* freestanding (001)-oriented brookite (Pbca) TiO₂ film 6 cation layers thick, indices referred to a 9.2 × 5.4 × 5.1 Å cell, 2 O adsorbed as peroxide per 50 Å² surface cell on each side: r2SCAN+rVV10 (remark: not checked against measurements; these methods wrongly put other TiO2 phases below rutile) E − E(bulk P42/mnm rutile + free O₂) at 0 K 409.0 meV per cation, bulk energy difference ΔE (parent crystal minus P42/mnm rutile) -15.8 meV per cation